Simulation summary

Sc2SeS2 (space group Immm); r2SCAN with HSE06 band edges; p-type doping limit above the VBM: 0.64 eV; n-type doping limit below the CBM: -0.42 eV
Cu2HgGeSeS3 (space group Cm, #8); r2SCAN with HSE06 band edges; p-type doping limit above the VBM: 0.16 eV; n-type doping limit below the CBM: 0.15 eV
CsTmZnTe3 (space group Cmcm); r2SCAN+rVV10 with HSE06 band edges; p-type doping limit above the VBM: -0.56 eV; n-type doping limit below the CBM: 0.41 eV
BeZnSi2As4 (space group I-4, #82); r2SCAN with HSE06 band edges; p-type doping limit above the VBM: -0.23 eV; n-type doping limit below the CBM: 0.38 eV
Bi2Pt2O7 pyrochlore; r2SCAN with HSE06 band edges; p-type doping limit above the VBM: 0.95 eV; n-type doping limit below the CBM: 0.76 eV
KCdSb (space group P4/nmm, #129); r2SCAN+rVV10 with HSE06 band edges; p-type doping limit above the VBM: -0.85 eV; n-type doping limit below the CBM: -0.56 eV
Zn4P6ON12 (space group I-43m); r2SCAN with HSE06 band edges; p-type doping limit above the VBM: 1.70 eV; n-type doping limit below the CBM: 2.36 eV
Bi2Se2S (space group R3m, #160); r2SCAN+rVV10 with HSE06 band edges; p-type doping limit above the VBM: 0.16 eV; n-type doping limit below the CBM: -0.15 eV
HgZnS2 (space group P-4m2, #115); r2SCAN with HSE06 band edges; p-type doping limit above the VBM: -0.05 eV; n-type doping limit below the CBM: -0.22 eV
InSbO4 (space group P21/c); r2SCAN with HSE06 band edges; p-type doping limit above the VBM: 1.74 eV; n-type doping limit below the CBM: -1.24 eV
zinc-blende GeSi (space group F-43m, #216); r2SCAN with HSE06 band edges; p-type doping limit above the VBM: -1.51 eV; n-type doping limit below the CBM: -0.66 eV
MgInAlTe4 (space group I-4); r2SCAN+rVV10 with HSE06 band edges; p-type doping limit above the VBM: 0.81 eV; n-type doping limit below the CBM: 0.47 eV